First-principles data

[PBEsol on HSE06 geometries] Ge, substitutional vanadium, at the measured lattice, charge -1, spin 1, about Td symmetry, nucleus: Ge with 4 Ge at 2.44 to 2.45 Å, 6.19 Å from the atom with the most spin, mean of 12 alike (remark: the isotropic part lacks core polarization): isotropic ⁷³Ge hyperfine coupling a = 0.70 MHz, axial ⁷³Ge hyperfine coupling b (A∥ = a + 2b) = 0.07 MHz
[DD-PBE0 on HSE06 geometries] argutite (GeO2), Pt_{Ge}, charge +1, spin 1/2, about D2h symmetry, nucleus: Ge with 6 O at 1.85 to 1.92 Å, 2.94 Å from the atom with the most spin, mean of 2 alike (remark: the isotropic part lacks core polarization): isotropic ⁷³Ge hyperfine coupling a = 1.97 MHz, axial ⁷³Ge hyperfine coupling b (A∥ = a + 2b) = -0.04 MHz